Computed values

crystal, case, functional, remark, Hf 4f7/2 binding energy shift relative to the substrate peak [eV], initial-state Hf 4f7/2 chemical shift referenced to the substrate signal [eV], screening component of the substrate-referenced hafnium 4f7/2 binding-energy shift [eV]
a-HfO₂ with OH coverage of 6.7 nm⁻², "surface Hf atom (bonded to 6 O, and to Cl of the adsorbate; 1.4 Å below the adsorbate-free surface's top heavy atom) beside intact adsorbed SiMeCl3, areal coverage of 0.84 per square nanometer", r2SCAN ΔSCF on r2SCAN+rVV10 geometries, "its lab check passed, but had no case like this; one small patch, and a learned potential made the glass; at best metastable, as a reacted form is lower; a bond of the surface opens; less sure for a transition metal in a compound", 0.72, 0.46, 0.26